{"compound": "underdense amorphous InGaZnO4 of density 5.24 g/cm³", "system": "H atom (neighbours Ga at 1.55 Å (which has 3 O); nearest O at 2.69 and 2.71 Å) at an O vacancy holding one H (charge 0; as H on metal; the missing O was bonded to 2 In and 1 Ga; nearest metals Ga at 2.0 Å, In at 2.3 Å, In at 2.9 Å, Ga at 3.0 Å and In at 3.5 Å)", "method": "LAK on r²SCAN geometries", "remark": "a learned potential made the glass; it may ionize in a larger cell; this form is never the stable one in HSE06", "spin-up minus spin-down s-electron count in the atomic PAW sphere [electrons]": 0.002}